Q: What does DFT-HSE06 give for rhombohedral In2B5P3As4 [R3m] (remark: doubtful: this method may have relaxed the cell to another structure than the given one)?
A: The mean density of states in a window of roughly ±0.4 eV centred on EF is 0.122 states/eV per atom.

Q: What does rMS-RPBEl give for tetragonal Ti3In2Al [P4/mmm]?
A: The mean density of states in a window of roughly ±0.2 eV centred on EF is 0.823 states/eV per atom.